First-principles data

Task: estimate the r²SCAN+D3(BJ) result for BiPF10 (No. 2) (remark: doubtful: it includes the strain energy of another functional's geometry).
Answer: enthalpy of formation -2.3 eV atom⁻¹

Task: estimate the PBEsol+U result for ordered BaTi0.5Zr0.5O3 (No. 123) (under uniaxial strain of -1% in the [100] direction).
Answer: CBM effective mass 0.62 m0

Task: estimate the GGA-PBE result for ZrMo3N4 (No. 65) (lattice fixed to that of ZrTi3N4).
Answer: mean nearest-neighbour (NN) spacing 2.155 angstrom and mean bond length between the Mo site and its 6 nearest neighbours 2.163 angstrom

Q: What does r²SCAN+D3(BJ) give for As5SbSe2Te7 (P3m1)?
A: The ρ_calc is 6.223 g/cm^3, the mean nearest-neighbour (NN) spacing is 2.836 angstrom, the lattice parameter along the a axis is 4.026 angstrom, the length of lattice vector c is 29.42 angstrom and the mean bond length between the As site and its 6 nearest neighbours is 2.854 angstrom.

Q: What does GGA-PBE give for PbSnSSe (Pmm2) (-1.5% biaxial strain in the (001) plane) (remark: without LO-TO splitting)?
A: The highest Γ-point phonon frequency is 165 cm-1.

Q: What does BLYP give for LaScTa2O8 (No. 8) (uniaxial strain ∥ [100]: +2%, transverse dimensions constant)?
A: The CBM effective mass is 1.58 m0.

Task: estimate the SevenNet-l3i5 (machine-learned potential) result for Al3Ta3N8 (No. 6).
Answer: minimum optical phonon frequency ω_min at the Γ point (imaginary modes negative) 67.83 cm-1

Task: estimate the r²SCAN result for TaWMoS6 (No. 156) (+1.5% equibiaxial strain in (0001), other strain components zero).
Answer: mean density of states in a window of roughly ±0.2 eV centred on EF 0.261 states/eV per atom